First-principles data

We ran rMS-RPBEl on the (110) surface of Zr2NbIn in P4/mmm (5.0 Å film) and found that its computed band gap is 0.00 eV. We ran r2SCAN+rVV10 on the monoclinic Cd2MgO3 (010) surface in Cc (t_film = 15.6 Å) and found that its ionization energy is 5.82 eV. We ran SOGGA on tetragonal Au2Pd5V in I4/mmm and found that its density of states within about 0.2 eV of the Fermi level is 0.793 states/eV per atom. We ran HSE06 hybrid DFT on Au_Pt (13-fold site) in orthorhombic AlPt6Mg5 in Immm (substitution level 1/12) and found that its density of states within about 0.4 eV of the Fermi level is 0.173 states/eV per atom. When the monoclinic Ni2Co5 (001) surface in C2/m (t_film = 10.8 Å) is calculated with vdW-DF2 (remark: doubtful: it includes the strain energy of another functional's geometry), the surface energy is 1.94 J/m2. We ran r2SCAN meta-GGA on V_N (q = 0) in cubic molybdenum mononitride in Pm-3m (24-atom simulation cell) and found that its mean outward shift of the defect site's first shell of neighbours is 0.084 Å and its largest shift of a host atom is 0.084 Å. We ran r2SCAN+SOC on the tetragonal Al2Hf3 (100) surface in P4_2/mnm (t_film = 3.7 Å) and found that its work function is 3.99 eV. When monoclinic V2HfO6 in C2/m is calculated with DFT (PBEsol), the bulk modulus is 112 GPa.